Calculations on Se-for-Sn substitution in suspended single-layer SnSe with puckered (phosphorene-like) structure with HSE06 hybrid DFT (remark: a shallow level, mostly set by the cell's size; depends on the cell's size; the same atoms are lower as another defect; one charge is never the lowest in HSE06 (negative U); an unsure charge correction; such values missed their lab check) yield an ε(-1/-2) − E_v of 0.55 eV, an E_c − ε(-1/-2) of 1.05 eV and a position of the -1/-2 defect transition level relative to E_vac of -4.22 eV.
With transition-state theory on HSE06-D3(BJ)//r2SCAN+rVV10, we obtain for the reaction O-H* + WF6 → O-WF5* + HF at a full inhibitor layer of bis(dimethylamino)dimethylsilane (bound by SiMe2(NMe2)2 + H* → SiC4H12N* + C2H7N; 1.8 per nm²), less one molecule per cell, on OH-terminated amorphous Al₂O₃ (7.2 OH nm⁻²) (1.11 nm² surface unit cell, gas-phase pressure of 10 Pa) (remark: not checked against measurements; one patch of a glass that a learned potential made; the slab has a lower form; with estimated vibrations) an Arrhenius activation energy for reaction from the adsorbed state (400 °C) of 0.76 eV, a log10 of the surface reaction rate constant relative to the adsorbed state, k in s⁻¹, T = 400 °C of 7.6 and a log10 of the reaction probability at 400 °C of -2.6.
Calculations on the reaction Ir(hfac)(CO)2* + O* → Ir(CO)2* + CF3C(O)2CHC(CF3)O* on Ir(111) (hfac: hexafluoroacetylacetonate) with harmonic transition-state theory on optB88-vdW//rev-vdW-DF2 (remark: the same calculation in rev-vdW-DF2 missed its lab check on barriers; only an estimate, as no saddle converged) yield a log10 of the site-normalized forward rate constant in s⁻¹ at unit coverages, 200 °C of -7.9, a log10 of the site-normalized forward rate constant in s⁻¹ at unit coverages, 300 °C of -3.9, a log10 of the site-normalized forward rate constant in s⁻¹ at unit coverages, 400 °C of -1.1 and a common logarithm of the rate constant of the back reaction in s⁻¹ per site, at 300 °C and unit coverages of -1.9.
With GGA-PBEsol, we obtain for randomly placed interstitial H atoms in IrAl (Pm-3m) (6.1 per 100 lattice sites) (remark: a cell changed shape, which a film might not allow; not fully relaxed) a root mean square deviation (RMSD) of atomic positions from the lattice sites of 0.09 Å, a largest principal strain against the perfect crystal at equal volume (in any cell, uncertain by up to 2 points) of 4.4 %, an average number of aluminum atoms coordinating an interstitial of 2.9 and an average number of iridium atoms coordinating an interstitial of 2.
With transition-state theory on r2SCAN+rVV10 (no better than guessing on published processes), we obtain for the initial uptake of MoCl5 with no inhibitor on bare Mo(110) versus hydroxylated monoclinic ZrO2(-111), with 4.5 bridging OH per nm² (precursor at 10 Pa) (remark: this method missed its lab check on sticking probabilities; first steps on ideal surfaces, not a film's selectivity; this approach missed its lab check on selectivity; uptake on Mo(110) may be too high; uptake on ZrO2 may be too high) a log10 of the uptake rate ratio of Mo(110) to ZrO₂ at 250 °C of 0.0, a log10 of the uptake rate ratio of Mo(110) to ZrO₂ at 400 °C of 0.0 and a log10 of the uptake rate ratio of Mo(110) to ZrO₂ at 550 °C of 0.0.
Calculations on trimethylaluminium adsorbed on a full inhibitor layer of acetic acid (bound by AcOH → C2H3O2* + ½ H2; 7.6 per nm²), less one molecule per cell, on clean ruthenium (0001) surface (1.57 nm² surface unit cell, gas-phase pressure of 10 Pa) with transition-state theory on r2SCAN+rVV10 (remark: not checked against measurements; the inhibitors move aside, over an unknown barrier; with estimated vibrations) yield a log10 of the fractional coverage of physisorbed or chemisorbed intact molecules in equilibrium with the gas at 250 °C, not counting reactions of -7.2.
Calculations on the gas-phase dissociative electron attachment e⁻ + Ga(allyl)Me2 → Ga(allyl)Me⁻ + CH3 with PBE0-D3(BJ)//ωB97X-D3(BJ) (remark: not checked against measurements) yield a thermodynamic threshold energy at 0 K of 1.84 eV.
With ωB97M-V//ωB97X-D3(BJ), we obtain for gaseous TiCp2Me⁺ (cation of: bis(cyclopentadienyl)(methyl)titanium) a spin multiplicity of the ground state of 1.
With transition-state theory with Eckart tunneling on PBE0-D3(BJ)//ωB97X-D3(BJ), we obtain for the ligand-exchange pathway from IrCl₃ + Si₂H₆ to IrHCl₂ + SiH₃SiH₂Cl in the gas phase (remark: not checked against measurements; in ωB97M-V at 300 °C it's limited by collisions, so only an upper bound; overstated, as the saddle lies below the reactants; strong spin-orbit coupling is left out) a log₁₀[k_∞(100 °C)/(cm³ molec⁻¹ s⁻¹)] of -9.5, a log₁₀[k_∞(200 °C)/(cm³ molec⁻¹ s⁻¹)] of -9.5, a log₁₀[k_∞(300 °C)/(cm³ molec⁻¹ s⁻¹)] of -9.4 and a log₁₀[k_∞(400 °C)/(cm³ molec⁻¹ s⁻¹)] of -9.4.
Calculations on CH₂C(CH₂)O* on Pt(111) with rev-vdW-DF2 (remark: this method missed its lab check) yield a ΔE_f (vs. CH₄(g), H₂O(g), H₂(g)) of 2.65 eV.
With HSE06 on r2SCAN+rVV10 geometries, we obtain for layered hexagonal (held flat) AlN with Y on 8.33% of the cation sites (stress-free, one quasi-random Al44Y4N48 cell) (remark: not checked against measurements) a ΔE relative to wurtzite of 211.8 meV per formula unit.
Calculations on gaseous MoO2Cl2(AsH3) (name: (arsine)dichlorodioxomolybdenum) with ωB97M-V//ωB97X-D3(BJ) (remark: not checked against measurements) yield a first vertical ionization energy of 10.37 eV, an AIE of 9.06 eV, a vertical electron affinity of 1.71 eV, an adiabatic EA (anion relaxes to weakly associated fragments) of 2.90 eV and a vertical detachment energy of the anion (weakly bound fragments) of 3.39 eV.
Calculations on initially bare amorphous InGaZnO4, after replacing 6.0 O per nm² by 2 Br each (1.16 nm² cell) with r2SCAN+rVV10 (remark: a rebuilt layer, which a real surface needn't reach; one patch of a glass that a learned potential made) yield a mean Bader charge on the unmodified surface, lifted Ga bonded to 2 added Br of 1.89 e, a mean q_Bader(Ga) after modification, lifted surface Ga bonded to 2 added Br atoms of 1.71 e, a mean d(Ga–O) of intact back bonds before modification (lifted surface Ga bearing 2 added Br) of 1.775 Å and an average post-modification Ga–O bond distance over the unbroken backbonds of lifted surface Ga coordinated to 2 added Br of 1.827 Å.
With DD-PBE0 on HSE06 geometries, we obtain for interstitial Ti in wurtzite GaN (P63mc) (charge +1, spin 3/2, about C3v symmetry, nucleus: Ga with 4 N at 1.94 to 1.95 Å, 5.63 Å from the atom with the most spin, mean of 3 alike) (remark: the ground state is unsure; the isotropic part lacks core polarization) an A_iso(⁶⁹Ga) of 4.00 MHz and a dipolar hyperfine coupling T(⁶⁹Ga) (A∥ = A_iso + 2T) of 0.14 MHz.
With HSE06 hybrid DFT, we obtain for an oxygen interstitial complexed with an oxygen interstitial in alpha-quartz silica (P3₂21) (Q = 0, S = 1, ~C1) (remark: such values missed their lab check; not corrected for spin contamination; values under 150 MHz may be the supercell's) a spin-spin contribution to the zero-field splitting D of 57814 MHz and a magnitude of the zero-field splitting parameter E (spin-spin contribution only) of 72 MHz.
Calculations on an O atom (bonded to 1 In, 1 Ga and 2 Zn; 3.95 Å from the defect) at interstitial H (charge -1; as a hydroxyl; nearest metals In at 2.5 Å, In at 2.6 Å, Zn at 2.6 Å, Zn at 2.8 Å and In at 2.9 Å) in In-Ga-Zn oxide (amorphous, 1:1:2 metal atomic ratio) with HSE06 on r2SCAN geometries (remark: such values missed their lab check; a learned potential made the glass; metals trap two of the electrons, and in HSE06 such forms are almost never as stable as charge +1) yield an oxygen-17 quadrupolar coupling C_Q of 2.81 MHz.
Calculations on an In atom (neighbours O at 2.10, 2.15, 2.25, 2.28 and 2.29 Å; H at 2.09 Å; nearest metal Zn at 3.14 Å; 2.09 Å from the defect) at an O vacancy holding two H (charge 0; as two H on metals; the missing O was bonded to 3 In and 1 Ga; nearest metals In at 2.2 Å, In at 2.2 Å, In at 2.2 Å, Ga at 2.3 Å and In at 3.1 Å) in In-Ga-Zn oxide (amorphous, 4:1:1 metal atomic ratio) with r2SCAN meta-GGA (remark: such values missed their lab check, which had only other elements; a learned potential made the glass) yield a ¹¹⁵In nuclear quadrupole coupling constant (C_Q) of 199 MHz and a quadrupolar asymmetry of 0.62.
Calculations on the etch step (*Ge)2(*SiH)GeH + H(g) → (*Ge)2GeH2 + *SiH• (H• breaking the Ge-Si dimer bond, from the Ge side) on Si₀.₅Ge₀.₅(100)-(2×1), with one H on each dimer atom (1.22 nm² slab cell) with r2SCAN+rVV10 (remark: one random arrangement of the alloy) yield a bond distance of the new Ge–H bond in the final state of 1.54 Å.
With rev-vdW-DF2//r2SCAN+rVV10, we obtain for the reaction Hf(OCH3)4* → Hf vacancy + Hf(OCH3)4(g) at a top Hf atom (originally bonded to 4 O and 3 Cl) on chlorinated monoclinic HfO₂(1̄11) surface at a Cl coverage of 9.2 nm⁻² (1.31 nm² slab cell) (remark: not checked against measurements; a state may be metastable; includes the strain of a crowded layer; may include a rearrangement of the surface) an energy required for desorption of the etch product of 3.19 eV.
Calculations on the reaction F* + BF2* → BF3 (ligand's removal by a reducing agent's fragment; following BF3 → BF2* + F*; the grafted B is bonded to two W of the surface) on adsorbate-free W(110) (in-plane supercell area 1.13 nm²) with r2SCAN+rVV10 (remark: not checked against measurements) yield a reaction energy with products at infinite separation of 0.80 eV, a surface reaction energy excluding product desorption of -0.11 eV and a desorption energy of the gaseous product of 0.92 eV.
With RPBE//rev-vdW-DF2, we obtain for RuH(PF₃)* on Al-terminated RuAl(100) (remark: the same calculation in rev-vdW-DF2 missed its lab check) a formation energy referenced to solid Ru and gas-phase HF, PH₃ and H₂ of -1.93 eV.
Calculations on an O atom (neighbours Ga at 1.85 Å (which has 4 O), Ga at 1.88 Å (4 O), In at 2.12 Å (5 O); 3.12 Å from the defect) at an O vacancy (charge +2; the missing O was bonded to 1 In and 2 Ga; nearest metals Ga at 2.2 Å, In at 2.6 Å, Ga at 3.0 Å, Zn at 3.4 Å and In at 3.5 Å) in In-Ga-Zn oxide (amorphous, 1:3:2 metal atomic ratio) (1 eV broadening applied, energy calibrant: measured ZnO peak) with r2SCAN with a full core hole (remark: such values missed their lab check; a learned potential made the glass; includes a lasting rearrangement of the glass) yield an E_onset (O K-edge, σ = 0.25 Mb) of 532.25 eV, an O K-edge XAS intensity-weighted average energy (IWAE, 528–548 eV) of 538.80 eV, a position of the 1st of 4 absorption peaks at the O K edge of 535.3 eV, a hν at the 2nd of 4 O K-edge absorption maxima of 537.2 eV, an oxygen K-edge NEXAFS peak position (3rd peak out of 4) of 539.4 eV and an O K-edge XANES peak energy (peak 4 of 4) of 544.9 eV.
Calculations on a lanthanum atom occupying an aluminum lattice site in zinc-blende aluminum antimonide (dopant-favourable growth limit, (Δμ_La, Δμ_Al) = (-2.54, 0) eV with respect to the elements) with r2SCAN+rVV10 with HSE06 band edges (remark: not checked against measurements) yield a defect formation energy ΔH_D,q (q = +1, E_F = E_V) of 2.54 eV, a defect formation energy ΔH_D,q (q = 0, E_F = E_V) of 2.59 eV, a defect formation energy ΔH_D,q (q = -1, E_F = E_V) of 4.47 eV, a defect formation energy ΔH_D,q (q = -2, E_F = E_V) of 6.59 eV and a formation energy ΔE_f with the Fermi level at the center of the bandgap of 2.59 eV.
With GGA-PBEsol, we obtain for Lu2Au2In (P4/mbm) (r2SCAN structure) a v_F (Fermi-surface average) of 5.82 ×10⁵ m/s.
Calculations on the dissociation AlI* → Al* + I* on Al/Co-terminated CoAl(110) with RPBE//rev-vdW-DF2 (remark: an earlier saddle may be higher) yield an intrinsic activation energy of the surface step, from the adsorbed reactant of 0.79 eV and a transition-state level on the energy profile, with the gas-phase reactant as zero of -1.87 eV.
With ωB97M-V/SMD//B3LYP-D4 with no outer waters, we obtain for aqueous [ZnCl(H2O)5]⁺ (octahedral, singlet) a WBI(Zn–Cl) of 0.24, a lowest Zn–OH2 Wiberg bond index of 0.09 and a maximum Zn–OH₂ Wiberg bond index of 0.10.
Calculations on the reactant complex of the gas-phase abstraction TiCpCl3 + SiH3 → TiCpCl2 + SiH3Cl (total electron spin 1/2) with ωB97X-D3(BJ) yield a S − ΣS(free reactants) at 298 K, 1 bar of -130.3 J/(mol K), a total Hirshfeld charge of the reactant 1 fragment of 0.05 e and a net unpaired spin population on the atoms from the first reactant of 0.06.
With GGA-PBEsol, we obtain for the Σ59(71̄3)[112̄] symmetrical tilt boundary in an fcc Au bicrystal (remark: not checked against measurements; a lower structure may exist) a work of separation (W_sep) of 1.96 J/m2.
With ωB97M-V//ωB97X-D3(BJ), we obtain for the gas-phase dissociation TaCl4(NHtBu)⁻ → TaCl3(NHtBu) + Cl⁻ (remark: not checked against measurements) an energy change on dissociation at 0 K of 2.36 eV.
Calculations on gaseous TaF5(PH3)⁺ (doublet, in loosely held pieces, cation of: pentafluoro(phosphine)tantalum) with ωB97X-D3(BJ) yield a net Hirshfeld charge on the Ta atom of 1.10 e, a lowest F Hirshfeld atomic charge of -0.20 e, a most positive fluorine Hirshfeld atomic charge of -0.17 e, an integrated spin density on the Ta atom (Hirshfeld partitioning) of 0.01, a least positive Hirshfeld spin population of any fluorine atom of 0.00 and a maximum Hirshfeld N_α − N_β on one F atom of 0.09.
Calculations on the aq. reaction producing H₂O + GeH(OH)₂(GeH₃) from H₂O₂ + GeH₂(OH)(GeH₃) (1 M undissociated species in pure water, implicit solvent only) with DLPNO-CCSD(T)/CBS//B3LYP-D4 plus ωB97M-V/SMD solvation (remark: checked against only a few measurements) yield a reaction free energy at 25 °C of -388.4 kJ mol⁻¹.
Calculations on an isolated N⁰–In⁰ atom pair (energies in the center-of-mass system, collision at zero impact parameter, lowest state found) with scalar-relativistic CCSD(T) (remark: not checked against measurements) yield a r_min at 1000 eV of 0.4444 Å and a r_min at 3000 eV of 0.2853 Å.